Computed values

1. Co5Ni4 (I4/mmm): r2SCAN meta-GGA net magnetization 1.3 μ_B/atom
2. CaV2Se4 (Pnma): r2SCAN meta-GGA net magnetization 0.6 μ_B/atom
3. CuGeMn2 (P4/mmm), 90° spin spiral: DFT (PBEsol) net magnetization 0.0 μ_B/atom
4. Ce3Pt4Ge2Si2 (Immm): HSE06 hybrid DFT (remark: doubtful: the cells may be in different spin or electronic states, so their differences needn't come from the stated change) net magnetization 0.3 μ_B/atom
5. CrHf4N4 (I4/m), same cell size and shape as Hf4TiN4: BLYP net magnetization 0.1 μ_B/atom
6. Y2Co6Al3B (P-6m2): HSE06 hybrid DFT (remark: doubtful) net magnetization 0.7 μ_B/atom
7. NbO4V (P-42_1m): LDA+U net magnetization 0.3 μ_B/atom
8. FePt3 (I4/mmm): DFT (PBEsol) net magnetization 0.9 μ_B/atom; vs measured: FePt3 (disordered, Fm-3m): saturation moment per atom 1 μB (disordered by plastic deformation, 24.9 at.% Fe)